Calculated properties

We ran binary-encounter-Bethe (BEB) theory on G0W0 levels//ωB97X-D3(BJ) on gaseous WF6 (name: tungsten hexafluoride) (remark: not checked against measurements) and found that its electron-impact TICS at 500 eV is 6.67 Å² and its electron-impact TICS at 1000 eV is 4.28 Å².